Computed values

alpha-calcium, -1% biaxial strain in the (111) plane by r2SCAN meta-GGA -> density of states within about 0.2 eV of the Fermi level 1.188 states/eV per atom, mean Fermi velocity 4.549 10⁵ m/s, Drude plasma energy (mean over directions) 4.573 eV, Drude plasma energy (in the basal plane) 4.597 eV, Drude plasma energy (along c) 4.525 eV, resistivity times mean free path, ρλ (mean over directions) 13.00 10⁻¹⁶ Ω m²
WTiN₂ [No. 187] by DFT (PBE) -> density of states within about 0.2 eV of the Fermi level 0.213 states/eV per atom, mean Fermi velocity 2.369 10⁵ m/s